Calculations on BeNiBaP2 (space group I-4m2) (wavelength: 800, thickness: 10) with PBEsol yield a least plasma energy over polarisations of 3.27 eV, a ratio of the second-greatest to the greatest of the three principal plasma energies of 1, a reflectance at 800 nm of 57 %, a plasmonic quality −ε1/ε2 at 800 nm of 0.67, a lightness L* of 61 and a redness a* of -2.
With linear response in PBEsol, we obtain for NaCu2P2 (space group I4/mmm) an electron-phonon coupling λ of 0.19.
With r2SCAN, from the optical spectrum, we obtain for IrRuP (space group F-43m) a plasma energy of the free electrons of 8.24 eV.
With r2SCAN, we obtain for potassium lithium molybdate (space group Cc) a volume of 17 Å³ per atom.
With r2SCAN, we obtain for trisodium orthonitrate (space group Cm) a volume of 12 Å³ per atom.
Calculations on CaLaO4B (space group P-62m) with r2SCAN yield a calculated band gap of 3.8 eV.
Calculations on Al4Ba4Si4H3 (space group P3m1) with r2SCAN yield a volume of 23 Å³ per atom.
With r2SCAN+D4 with independent particles and HSE06's gap, we obtain for niobium oxydibromide (space group C2) (gap: HSE06, wavelength: 435, thickness: 500) an electronic permittivity by independent particles of 5.49.
With HSE06, we obtain for SnGeO4 (space group I-4) a volume of 20 Å³ per atom.
With r2SCAN, we obtain for Ga4GeSiTe2 (space group P-42c) a volume of 26 Å³ per atom.
With r2SCAN+rVV10, we obtain for Cu2Te3 (space group P-3m1) a calculated band gap of 0.0 eV.
With HSE06, we obtain for V2ZrO6Cl2 (space group P-3m1) a calculated band gap of 3.7 eV.
Calculations on In6CdRb (space group P4/mmm) with r2SCAN+rVV10 yield a magnetic moment of 0.0 μB per atom.
Calculations on Cs6OSe2 (space group Fm-3m) with HSE06+D3 yield a formation energy of -1.2 eV per atom.
With HSE06, we obtain for MgCu2Na2Te3 (space group P6_3mc) a calculated band gap of 1.7 eV.
Calculations on La3Ge4Br (space group P-4m2) with r2SCAN+rVV10 yield a magnetic moment of 0.0 μB per atom.